First-principles data

* first TS of the aqueous InCl2(H2O)-OIn(OH)2(H2O) + HF reaction (In-O bond breaking, cluster model of In2O3), 3 further explicit waters, etchant at 1 mol/L, a path on which the metal first binds the new group; at this point: In-F forms: B3LYP-D4/C-PCM internuclear distance of the scissile In–O bond to the leaving group 2.161 Å, imaginary-mode frequency νi (magnitude) 95 1/cm, length of the forming In–F bond 2.675 Å, ∠(incoming group···central atom–leaving group) 76 °